Computed values

Task: estimate the PBEsol ΔSCF on r2SCAN+rVV10 geometries result for a surface Ti atom (bonded to H and 8 Si, and to C and Ru of the adsorbate; level with the adsorbate-free surface's top heavy atom; one of 2 alike) beside intact adsorbed RuCp2 on bare C54-TiSi2(001) (coverage 0.64 per nm²) (remark: its lab check passed, but had no case like this; the thin slab distorts; the surface is metastable, as it has a lower form; partly dissociated, with a bond stretched by over 18%; its calibration, in a metal, may not carry over).
Answer: core-level Ti 2p3/2 binding energy (from the Fermi level, calibrated to one measured line) 453.86 eV

Q: What does r2SCAN ΔSCF on r2SCAN+rVV10 geometries give for a surface Ti atom (bonded to 5 N, and to O of the adsorbate; 0.1 Å below the adsorbate-free surface's top heavy atom; one of 2 alike) beside intact adsorbed acetylacetone (enol) on clean (100) surface of TiN (adsorbate coverage of 0.86 per nm²) (remark: its lab check passed, but had no case like this; its calibration, in a metal, may not carry over)?
A: The core-level Ti 2p3/2 binding energy (from the Fermi level, calibrated to one measured line) is 455.03 eV.